ωB97M-V/SMD//B3LYP-D4 gives the second transition state in the aqueous cleavage of the Si-N bond of Si(NH2)F2-NH2 (a cluster model of silicon nitride) by F⁻ (3 further explicit waters, etchant at 1 mol/L, associative path; at this point: 2 H transfers) a Si-N WBO (bond to leaving group) of 0.74, an intrinsic atomic orbital (IAO) charge on the Si center of 1.88 e and a charge of the departing N atom in the intrinsic atomic orbital basis of -1.03 e.
DD-RSH-CAM gives a substitutional Ru impurity at the Li site (Ru(Li)) in LiNbO3-type LiTaO3 a nearest-neighbour Ru–O distance, charge state -1 of 2.08 Å and a Ru off-site displacement, q = -1 of 0.41 Å.
DFT-HSE06 gives Mg on B's site in zinc-blende BP (space group F-43m) a nearest-neighbour Mg–P distance, charge state +1 of 2.26 Å, a Mg off-site displacement, q = +1 of 0.15 Å, a nearest-neighbour Mg–P distance, charge state 0 of 2.25 Å, a Mg off-site displacement, q = 0 of 0.06 Å, a nearest-neighbour Mg–P distance, charge state -1 of 2.23 Å and a Mg off-site displacement, q = -1 of 0.02 Å.
ωB97X-D3(BJ) gives the gas-phase protolysis Rh(Me-amd)(CO)2 + HCl → RhCl(CO)2 + HMe-amd (HMe-amd: N,N'-dimethylacetamidine, Me-amd: N,N'-dimethylacetamidinate) a d(Rh–Cl) of the new bond in the first product of 2.24 Å, a Mayer bond order (MBO) of the newly formed Rh–Cl bond in the first product of 0.84, a Hirshfeld charge of Rh in the first product of 0.27 e, a H-N distance (new bond, second product) of 1.00 Å and a Mayer bond order (MBO) of the newly formed H–N bond in the second product of 0.97.
HSE06 on r2SCAN+rVV10 geometries gives monoclinic (P21/c) Hf0.5Zr0.5O2 where Gd and Ge occupy 6.25% and 3.12% of the cation sites and compensating vacancies occupy 1.56% of the O sites (fully relaxed Zr15Hf14Gd2GeO63 supercell, one special quasi-random structure) (remark: not checked against measurements; 4f levels left out) a HOMO energy relative to the polar Pca2_1 phase, anion-aligned of 0.00 eV and a conduction band minimum relative to that of the polar Pca21 phase (aligned at the anions) of 0.10 eV.
ωB97X-D3(BJ) gives the gas-phase ligand exchange Ni(CH2CHCH2)Cp + Al(CH3)2Cl → NiCpCl + Al(CH2CHCH2)(CH3)2 a d(Ni–Cl) of the new bond in the first product of 2.10 Å, a Mayer bond order (MBO) of the newly formed Ni–Cl bond in the first product of 1.02, a Hirshfeld charge of Ni in the first product of 0.26 e, an Al-C distance (new bond, second product) of 2.00 Å, a Mayer bond order (MBO) of the newly formed Al–C bond in the second product of 1.48 and a q(Al) (Hirshfeld, second product) of 0.49 e.
rev-vdW-DF2//r2SCAN+rVV10 predicts that the reaction O-[C3H9Si]* + Hf(NMe2)4 → O-Hf(NMe2)3* + [C3H9Si]NMe2 (Hf(NMe2)4 = tetrakis(dimethylamido)hafnium) at a full inhibitor layer of hexamethyldisilazane (bound by SiMe3(NHSiMe3) + H* → SiC3H9* + SiC3H11N; 2.5 per nm²), less one molecule per cell, on non-crystalline HfO2 with 6.7 surface OH groups per square nanometer (supercell area of 1.19 nm²) (remark: not checked against measurements; one patch of a glass that a learned potential made; other bonds change too) has a final-state energy with products adsorbed, relative to reactants at infinite separation of -1.48 eV and a ΔE_rxn (separated reactants → separated products) of -0.53 eV.
HISS gives a substitutional Se impurity at the C site (Se(C)) in 4H-SiC (space group P6_3mc, No. 186) (at a hexagonal (h) C lattice site, total spin moment 0 μB in the +2 charge state and 1 μB in the +1 charge state) (remark: such values missed their lab check) a vertical excitation energy from the defect level to the CBM, initial charge state +1 of 1.54 eV and an Eem for hole capture at q = +1 (vertical, if radiative) of 2.14 eV.
r2SCAN+rVV10 gives atomic H adsorbed on AlN(10-10), with one NH2 on each top Al and one H on each top N (coverage of 1.08 × 10¹⁴ cm⁻²) (remark: a self-trapped state could be lower) a nonlocal dispersion contribution to the adsorption energy of -0.10 eV, a ΔE_ZPE on adsorption of 0.32 eV and a maximum adsorbate vibrational wavenumber (harmonic approximation) of 3026 cm-1.
transition-state theory on rev-vdW-DF2//r2SCAN+rVV10 predicts that tris(acetylacetonato)ruthenium adsorbed on a full inhibitor layer of bis(dimethylamino)dimethylsilane (bound by SiMe2(NMe2)2 + H* → SiC4H12N* + C2H7N; 0.7 per nm²) on methylated amorphous SiO2 as a model for SiOCH, with 2.8 Si–CH3 nm⁻² and 1.4 OH nm⁻² (1.45 nm² slab cell, gas phase at 10 Pa) (remark: not checked against measurements; crowded by its periodic images; one patch of a glass that a learned potential made; the slab may have a lower form; with estimated vibrations) has a log10 of the equilibrium fractional coverage by the intact molecule at 250 °C, ignoring reactions of -7.2.
DFT-r2SCAN gives an O atom (bonded to 1 In and 3 Zn; 3.78 Å from the defect) at an O vacancy (charge 0; the missing O was bonded to 2 In and 1 Zn; nearest metals In at 1.7 Å, Zn at 1.8 Å, In at 1.9 Å, In at 3.3 Å and Zn at 3.3 Å) in amorphous In-Ga-Zn oxide (In:Ga:Zn = 3:1:1) (remark: not checked against measurements; a learned potential made the glass; it may ionize in a larger cell; includes a lasting rearrangement of the glass; with the core hole its sign may differ) an O 1s binding energy shift in the initial-state approximation, relative to the O mean in the pristine film of -0.17 eV and a change in the atom's initial-state O 1s binding energy on introducing the defect of -0.02 eV.
r2SCAN+rVV10//rev-vdW-DF2 gives Ir(CH3C(O)CC(CH3)O)(CO)2* → Ir(CO)2* + CH3C(O)CC(CH3)O* on Ir(211) (remark: the same calculation in rev-vdW-DF2 missed its lab check) a forward barrier Ea,fwd, referenced to the adsorbed reactant of 0.38 eV.
r2SCAN+rVV10 gives I41/amd TiO2 (anatase) as a freestanding (001) slab 6 cation layers thick (2×2 surface unit cell, area 57 Å², H2O adsorbed on both sides, 8 on each) (remark: not checked against measurements) a mean effective coordination number CN_eff for cation plane 1 from the top surface and its counterpart from the bottom surface of 5.6, a mean effective coordination number CN_eff for cation plane 2 from the top surface and its counterpart from the bottom surface of 5.9 and a mean effective coordination number CN_eff for cation plane 3 from the top surface and its counterpart from the bottom surface of 6.0.
r2SCAN+rVV10 predicts that Si2Cl6/β-Ga2O3(010) (clean surface) (adsorbed as the whole molecule, 0.73 per square nanometre) (remark: partly dissociated, with a bond stretched by over 18%; the surface is metastable, as it has a lower form; at best metastable, as a reacted form is lower in r2SCAN+rVV10) has an adsorbate net charge from Bader analysis of 0.37 e and an adsorption-induced vacuum level shift of 0.54 eV.
RPBE predicts that Cl at the coincidence interface of Mo(110) with N-terminated WC-type TaN(0001) (one solute atom per 1.05 nm², matched at 15:14 surface cells, rotated by 0.4°, TaN strained by 1.4% and -0.7%) (remark: the same calculation in r2SCAN missed its lab check; an idealized interface, with no sites tried inside the TaN; the fracture surfaces are metastable) has a Rice-Wang change in work of separation per solute atom, solute on the TaN fracture surface (negative if embrittling) of -5.35 eV.
B2GP-PLYP-D3(BJ)//ωB97X-D3(BJ) gives the gas-phase dissociative ionization e⁻ + Rh(MeCp)(CO) → Rh(CO)⁺ + MeCp + 2 e⁻ (remark: not checked against measurements; a ground state's spin is unsure) a 0 K thermochemical threshold energy of 11.19 eV.
ωB97M-V//ωB97X-D3(BJ) gives the gas-phase reaction Ru(dmbd)(CO)2 + Si(NH2)4 → RuH(NHSi(NH2)3)(dmbd)(CO)2 (second reactant: a molecular model of an amino group; surface modeled: silicon nitride; dmbd: 2,3-dimethylbutadiene) (remark: not checked against measurements; the pair has a much lower bound form, so the molecule may stay on the site instead; the new group bends back onto the metal, which a surface may not allow; the path may end in a higher isomer of the product) an enthalpy of reaction at 298 K of 5.1 kJ mol⁻¹, a Gibbs free energy change for the reaction at 100 °C and 1 bar of 76.3 kJ mol⁻¹, a Gibbs free energy change for the reaction at 200 °C and 1 bar of 96.1 kJ mol⁻¹, a Gibbs free energy change for the reaction at 300 °C and 1 bar of 115.9 kJ mol⁻¹ and a Gibbs free energy change for the reaction at 400 °C and 1 bar of 135.6 kJ mol⁻¹.
LAK on r2SCAN geometries predicts that an O atom (bonded to 1 Ga and 3 Zn; 2.96 Å from the defect) at interstitial H (charge -1; as a hydroxyl; nearest metals Ga at 2.2 Å, Ga at 2.4 Å, Zn at 2.4 Å, Zn at 2.6 Å and Zn at 2.7 Å) in a-Ga-Zn-O (cation ratio Ga:Zn = 1:1) (remark: such values missed their lab check; a learned potential made the glass; metals trap two of the electrons, and in HSE06 such forms are almost never as stable as charge +1; includes a lasting rearrangement of the glass) has a nuclear quadrupole coupling constant C_Q of ¹⁷O of 3.29 MHz.
optB88-vdW//rev-vdW-DF2 gives the decomposition of chemisorbed or physisorbed SiH3Cl to surface-bound SiH3 and Cl on Co/Si-terminated CoSi(100) (remark: not checked against measurements) a reaction energy for separately adsorbed reactants and products of 0.04 eV.
LC-ωPBE-D3(BJ)/SMD//B3LYP-D4 gives the aqueous cleavage of the Ge-Ge bond of Ge(OH)3-GeH3 (a cluster model of germanium) by HF (3 further explicit waters, etchant at 1 mol/L, an alternative to the lowest path found, associative path) (remark: this method missed its lab check; ωB97M-V's barriers for Ge and SiGe are far above those from measured etch rates) an overall free-energy barrier ΔG‡ (25 °C, largest climb from the reactants or any earlier minimum) of 179.1 kJ mol⁻¹.
optB88-vdW//rev-vdW-DF2 predicts that rhombohedral VI3 (remark: not checked against measurements; open d shells are described poorly without a U) has a ΔEf (from solid V and I₂ gas) of -0.87 eV/atom.
r2SCAN+rVV10 predicts that indium-doped wurtzite AlN (16.7% of cation sites) ((0001) film, biaxial strain ε = +3%, one Al40In8N48 quasirandom cell, no domain walls) (remark: not checked against measurements) has an e33 piezoelectric coefficient of 1.95 C/m2, an e31 piezoelectric coefficient of -0.43 C/m2, an e15 piezoelectric coefficient of -0.17 C/m2 and a thin-film piezoelectric stress constant e31,f (clamped) of -1.13 C/m2.
rev-vdW-DF2 on r2SCAN+rVV10 geometries predicts that isolated Ag atom on defective free-standing ML 1T-HfSe2 (one V_Se, upper Se sublayer) (remark: the same calculation in r2SCAN+rVV10 missed its lab check) has a binding energy at the global-minimum site with respect to the free atom, positive if bound of 2.90 eV, an energy of the transition state for crossing the sheet, with the free atom as zero of -0.62 eV, a lowest-energy-site energy with respect to an adatom on the pristine monolayer of -1.58 eV and a transition-state energy for passing through the sheet, relative to an adatom on the pristine sheet of 0.70 eV.
LAK on r2SCAN geometries gives an O atom (bonded to 2 In and 2 Zn; 3.06 Å from the defect) at interstitial H (charge -1; as a hydroxyl; nearest metals In at 2.5 Å, In at 2.7 Å, Zn at 2.7 Å, In at 2.7 Å and In at 2.9 Å) in a-InGaZnO4 at a low density of 5.53 g/cm³ (remark: such values missed their lab check; a learned potential made the glass; metals trap two of the electrons, and in HSE06 such forms are almost never as stable as charge +1; includes a lasting rearrangement of the glass) a nuclear quadrupole coupling constant C_Q of ¹⁷O of -2.18 MHz.
a collision-limit estimate on r2SCAN-D4//PBE0-D3(BJ) predicts that the gas-phase reaction RuCp(SiH3)(CO)2 → RuCp(CO)2 + SiH3 (remark: not checked against measurements) has an upper limit of log10 k∞ (k∞ in s⁻¹) at 200 °C of -13.1, an upper limit of log10 k∞ (k∞ in s⁻¹) at 300 °C of -7.6 and an upper limit of log10 k∞ (k∞ in s⁻¹) at 400 °C of -3.7.
r2SCAN with HSE06 band edges + a hydrogenic model with r2SCAN's band mass gives interstitial Li in rutile GeO2 (space group P42/mnm) (in the growth that favours it most, with chemical potentials relative to the elements of -2.31 eV for Li) (remark: a lower state may be missing; not checked against measurements) a defect formation energy at the valence band maximum (q = 0) of 2.36 eV.
HSE06 on r2SCAN+rVV10 geometries predicts that a proton sitting on O at the 180° domain wall parallel to (100) in the polar orthorhombic Pca2₁ phase of ZrO2 (3-coordinate O site, defect at (0.25, 0.75, 0.25) of the nonpolar prototype cell, charge state +1, one per 51 Å² of a wall that preserves the tetragonal pattern and polar-layer registry) (remark: not checked against measurements; the fixed cell favours places midway through a step; uncorrected for its images' field, which can attract the wall) has a defect–domain-wall binding energy (positive = attractive) of -0.007 eV.
ωB97X-D3(BJ) gives gaseous RuFCl⁻ (quartet, anion of: chlorofluororuthenium) a Hirshfeld charge on Ru of -0.08 e, a Hirshfeld charge on F of -0.45 e, a Hirshfeld charge on Cl of -0.47 e, a Hirshfeld atomic spin population of ruthenium of 2.75, a Hirshfeld atomic spin population of fluorine of 0.12 and a Hirshfeld atomic spin population of chlorine of 0.13.
ωB97M-V//PBE0-D3(BJ) gives the gas-phase reaction BiH2(OiPr) → BiH2 + OiPr (remark: not checked against measurements) a bond dissociation enthalpy (BDE) at 298 K of 229.2 kJ mol⁻¹, a reaction Gibbs free energy at 298 K and 1 bar of 181 kJ mol⁻¹, a reaction Gibbs free energy at 500 K and 1 bar of 147 kJ mol⁻¹ and a reaction Gibbs free energy at 700 K and 1 bar of 113 kJ mol⁻¹.
ωB97M(2)//PBE0-D3(BJ) gives the gas-phase reaction LaCl3(NMe3) → LaCl3 + NMe3 (remark: not checked against measurements) a bond dissociation enthalpy (BDE) at 298 K of 145.4 kJ mol⁻¹.
ωB97M-V/SMD//B3LYP-D4 gives the Si(OH)3-NHSiH3 + H2O reaction in aqueous solution (H2PO4⁻-assisted Si–N cleavage, silicon nitride cluster model) (3 extra explicit H2O, [etchant] = 1 M, associative pathway) (remark: this method missed its lab check) an electronic energy of the post-reaction complex with respect to the separated reactants of -82.5 kJ mol⁻¹.
HISS gives oxygen vacancy (V_O) in the vicinity of the Al2O3/Si(001) interface (lower Si(001) face, interface 2 with a-Al2O3, site 3.8 Å into the Al2O3, bonded to 3 Al) (remark: one site in one model; shallow levels aren't counted; includes a wider rearrangement of the stack; a lower structure may be missing) a charge state of lowest formation energy with EF at the silicon valence band edge of 2 e and a q(EF = EC), Si of 0.00 e.